| crystal | system | functional | mean Bader charge on Si atoms [e] | mean Bader charge on Hf atoms [e] | mean Bader charge on Zr atoms [e] | mean Bader charge on O atoms [e] |
|---|---|---|---|---|---|---|
| antipolar Pbca phase of Hf0.5Zr0.5O2 with 6.25% Si substitution on the cation sublattice | polar-phase (001) in-plane lattice, ε_∥ = -3%, this phase in its lowest-energy epitaxial orientation, single quasirandom Hf15Zr15Si2O64 supercell | r²SCAN+rVV10 | 3.28 | 2.73 | 2.69 | -1.37 |